Compound & Space group & Theory & Bulk modulus B0 [GPa] \\
\hline
SnGe (tin germanide) & P6₃mc & GFN1-xTB (tight binding) & 65 \\
Zr3Ga3Al2 & Pmmm & HSE & 106 \\
CaScAu2Ge2 & P-3m1 & MACE-MPA-0 (machine-learned potential) & 71 \\
intermetallic CoNi₃Cu₄ & P-4m2 & GGA-PBEsol & 198 \\